DFT results

1. splitting of surface-bound MoO(OH)N into surface-bound MoO₂N and one hydrogen adatom on the (001) face of beta-Mo₂N terminated by molybdenum and nitrogen: optB88-vdW//rev-vdW-DF2 (remark: the same calculation in rev-vdW-DF2 missed its lab check) activation barrier from the adsorbed reactant 1.20 eV
2. antipolar orthorhombic (Pbca) HfO2 with Gd on 12.5% of the cation sites, Ti on 6.25% of the cation sites and compensating vacancies on 3.12% of the O sites, stress-free, one quasi-random Hf26Gd4Ti2O62 cell: DFT-LDA (remark: not checked against measurements; the polar phase is strongly distorted) energy relative to the polar Pca21 phase -9.5 meV per formula unit
3. a free-standing (110) film of 8 cation layers cut from monoclinic (P21/c) ZrO2, with 5 H2O taken up on each face per 39 Å² cell: r²SCAN+rVV10 (remark: this method missed its lab check) surface energy (mean of both faces, relative to the crystal and free H2O at 0 K) -0.89 J/m2, energy change from the bare film (per H2O taken up, negative if favorable) -1.253 eV
4. gas-phase dissociative electron attachment e⁻ + BMe(OH)2 → BMe(OH) + OH⁻: r²SCAN-D4//ωB97X-D3(BJ) (remark: not checked against measurements) thermochemical threshold energy at 0 K 4.45 eV
5. the gas-phase reaction Al(N(CH3)2)2Cl → AlH(N(CH3)2)Cl + CH3NCH2: optB88-vdW//PBE0-D3(BJ) (remark: not checked against measurements) reaction enthalpy at 298 K 152.6 kJ/mol
6. interstitial H atom near the interface of a SiO₂ layer on Si(110), 0.1 Å into the Si from interface 2, bonded to 2 Si at charge +1, bonded to 1 Si at charge -1, Fermi level at the VBM of Si, against H2 molecules: r²SCAN (remark: one site in one model; not checked against measurements) formation energy (charge 0) 1.36 eV, formation energy (charge -1) 1.71 eV
7. gas-phase dissociative ionization e⁻ + OSiMe3 → SiMe3 + O⁺ + 2 e⁻, parent molecule: trimethylsiloxyl radical: PBE0-D3(BJ)//ωB97X-D3(BJ) (remark: not checked against measurements) thermochemical threshold energy at 0 K 18.67 eV
8. HfCo₃B₂ (P6/mmm, hexagonal), relaxed using the r2SCAN functional: LAK + Boltzmann transport with a constant mean free path (remark: the same calculation in r2SCAN missed its lab check; the lattice has imaginary phonons at 295 K in one or more functionals; so anisotropic that a polycrystal's value can lie far from the mean) ordinary weak-field Hall coefficient at 295 K (negative if electron-like) (field along a) 0.663 ×10⁻¹⁰ m³/C, ordinary weak-field Hall coefficient at 295 K (negative if electron-like) (field along c) 1.86 ×10⁻¹⁰ m³/C, ordinary weak-field Hall coefficient at 295 K (negative if electron-like) (averaged over directions) 1.06 ×10⁻¹⁰ m³/C
9. Si(100) 2×1 with both atoms of every dimer bearing one Cl, etch step (*Si)2GeCl2 + Cl2(g) → (*Si)GeCl3 + *SiCl (Cl2 breaking the Ge-Si back bond; once the site has reacted with 1 Cl2; Ge in place of the reacting Si atom), surface area of 1.18 nm² per cell: HSE06-D3(BJ)//r²SCAN+rVV10 with a CCSD(T) cluster correction (remark: not checked against measurements; includes the strain of a crowded layer) adsorption energy before reaction (negative if bound) -0.17 eV, reaction energy (from the separated reactants to the product) -2.24 eV
10. amorphous InGaZnO4 of low density (4.75 g/cm³), O atom (bonded to 1 Ga and 2 Zn; 2.81 Å from the defect) at an O vacancy (charge 0; the missing O was bonded to 2 Ga and 1 Zn; nearest metals Ga at 2.1 Å, Ga at 2.4 Å, Zn at 2.6 Å, In at 3.6 Å and In at 3.6 Å): HSE06 on r²SCAN geometries (remark: such values missed their lab check; a learned potential made the glass) quadrupole coupling C_Q of ¹⁷O -4.46 MHz
11. reactant complex for gas-phase abstraction from ZrF₄ by CH₃ to give ZrF₃ and CH₃F, spin multiplicity 2: ωB97M-V//ωB97X-D3(BJ) (remark: not checked against measurements) enthalpy at 298 K relative to the separated reactants -18.7 kJ/mol
12. monoclinic HfO₂ (P2₁/c, monoclinic), nickel at the hafnium position (Ni_{Hf}), most stable configuration of each charge state: r²SCAN (remark: the spin is unsure; not checked against measurements) transition level above valence band (-1/-2) 1.20 eV, pressure coefficient of the transition level's height above the valence band (-1/-2) 25 meV/GPa, pressure coefficient of the transition level's depth below the conduction band (-1/-2) -19 meV/GPa